tetragonal niobium trialuminide (NbAl3) (I4/mmm), D0₂₂, compression along [001] with every stress except the axial one relaxed by RPBE => compressive true stress σ_true at 0.8% compressive strain 2.02 GPa, compressive true stress σ_true at 2% compressive strain 5.16 GPa, compressive true stress σ_true at 4% compressive strain 10.6 GPa, compressive true stress σ_true at 6% compressive strain 16.3 GPa, compressive true stress σ_true at 8% compressive strain 21.9 GPa, compressive true stress σ_true at 10% compressive strain 27.2 GPa
cubic boron arsenide (BAs) (F-43m), under uniaxial compression along [100], all other stress components relaxed by PBEsol => compressive true stress σ_true at 0.8% compressive strain 1.98 GPa, compressive true stress σ_true at 2% compressive strain 4.94 GPa, compressive true stress σ_true at 4% compressive strain 9.71 GPa, compressive true stress σ_true at 6% compressive strain 14.3 GPa, compressive true stress σ_true at 8% compressive strain 18.2 GPa, compressive true stress σ_true at 10% compressive strain 21.3 GPa